DFT results

transition-state theory on HSE06-D3(BJ)//r2SCAN+rVV10 with a ωB97M-V cluster correction predicts that the reaction GeCl2(g) → GeCl2* (addition to dangling bonds; the Ge atom bridges the two sites) at the two atoms of the upper terrace's last dimer (bare Si and bare Si) on 2×1-reconstructed Si(001) with rebonded SB steps, otherwise H-terminated (surface supercell of 4.73 nm²) (remark: r2SCAN+rVV10 missed its lab check on barriers; a lower path may exist) has a log10 k (s⁻¹) for barrier crossing from the adsorbed state, 400 °C of 9.9, a log10 k (s⁻¹) for barrier crossing from the adsorbed state, 600 °C of 10.5, a log10 k (s⁻¹) for barrier crossing from the adsorbed state, 800 °C of 10.9 and a log10 k (s⁻¹) for barrier crossing from the adsorbed state, 1000 °C of 11.2. transition-state theory on rev-vdW-DF2//r2SCAN+rVV10 predicts that the reaction O-H* + SiH2I2 → O-SiH2I* + HI (first ligand exchange) on OH-covered a-SiO<sub>2</sub> with 4.1 OH nm⁻² (surface supercell of 1.45 nm²) (remark: r2SCAN+rVV10 missed its lab check on barriers; one patch of a glass that a learned potential made) has a log10 k (s⁻¹) for barrier crossing from the adsorbed state, 300 °C of 3.6 and a log10 k (s⁻¹) for barrier crossing from the adsorbed state, 400 °C of 4.8. transition-state theory on HSE06-D3(BJ)//r2SCAN+rVV10 predicts that the reaction SiH4(g) → SiH3* + H* (dissociative adsorption) at the two atoms of one dimer (bare Ge and bare Ge) on clean Si(001)-2×1 with its top two layers of Ge (surface supercell of 2.36 nm²) (remark: r2SCAN+rVV10 missed its lab check on barriers) has a log10 k (s⁻¹) for barrier crossing from the adsorbed state, 800 °C of 8.8 and a log10 k (s⁻¹) for barrier crossing from the adsorbed state, 1000 °C of 9.3. transition-state theory on rev-vdW-DF2//r2SCAN+rVV10 predicts that the reaction N-H* + ZrCl4 → N-ZrCl3* + HCl (first ligand exchange) on β-Si<sub>3</sub>N<sub>4</sub>(0001) substrate with reactive-site densities of 6.0 NH<sub>2</sub>/nm² and 6.0 NH/nm² (surface supercell of 1.50 nm²) (remark: r2SCAN+rVV10 missed its lab check on barriers; a higher saddle may lie on the way; other bonds change too; the products lie above the transition state) has a log10 k (s⁻¹) for barrier crossing from the adsorbed state, 100 °C of -0.8, a log10 k (s⁻¹) for barrier crossing from the adsorbed state, 200 °C of 2.1, a log10 k (s⁻¹) for barrier crossing from the adsorbed state, 300 °C of 4.1 and a log10 k (s⁻¹) for barrier crossing from the adsorbed state, 400 °C of 5.5. transition-state theory on rev-vdW-DF2//r2SCAN+rVV10 predicts that the reaction O-H* + AlEt3 → O-AlEt2* + C2H6 (first ligand exchange) on hydroxyl-covered α-Al<sub>2</sub>O<sub>3</sub>(0001) surface bearing 15.3 bridging OH groups nm⁻² (surface supercell of 1.37 nm²) (remark: r2SCAN+rVV10 missed its lab check on barriers; a higher saddle may lie on the way) has a log10 k (s⁻¹) for barrier crossing from the adsorbed state, 100 °C of 5.4, a log10 k (s⁻¹) for barrier crossing from the adsorbed state, 200 °C of 6.9, a log10 k (s⁻¹) for barrier crossing from the adsorbed state, 300 °C of 7.9 and a log10 k (s⁻¹) for barrier crossing from the adsorbed state, 400 °C of 8.6.